Formula & Symmetry & System & Method & Remark & Result & observed \\
\hline
orthorhombic C$_2$Si$_5$Sn & #25 & +5.4% shear deformation between [010] and [100] & r2SCAN+rVV10 & - & R at 589 nm 58.47 %; real part of the complex refractive index at 589 nm 3.542; real part of the complex refractive index at 193 nm 1.030; optical constant k at λ = 193 nm 2.622 & - \\
tetragonal S$_3$SeTa$_8$ & #107 & under 12 GPa & rev-vdW-DF2 & - & R at 589 nm 54.99 %; real part of the complex refractive index at 589 nm 3.288; optical constant k at λ = 589 nm 3.291; optical constant k at λ = 193 nm 2.740 & - \\
tetragonal Ca$_2$O$_4$Rh & #139 & - & HLE17 & - & R at 589 nm 19.82 %; real part of the complex refractive index at 589 nm 2.269; optical constant k at λ = 589 nm 0.796; real part of the complex refractive index at 193 nm 1.750; optical constant k at λ = 193 nm 0.955 & - \\
HgO & P63mc & - & DFT-r2SCAN & doubtful: this method may have relaxed the cell to another structure than the given one & R at 589 nm 22.27 %; real part of the complex refractive index at 589 nm 2.480; optical constant k at λ = 589 nm 0.807; real part of the complex refractive index at 193 nm 1.911; optical constant k at λ = 193 nm 0.897 & HgO (montroydite, orthorhombic, Pnma): refractive index 2.5 (at 589 nm, single value) \\